First-principles data

crystal  symmetry  system  theory  result
Zr6TiGeO16  C2  (001)-plane biaxial strain: -3.6%, cell clamped out of plane  DFT-PBE  calculated electronic band gap 3.6 eV
ZrSnTe4  P-3m1  -  PBE+D3(BJ)  E_f -0.5 eV atom⁻¹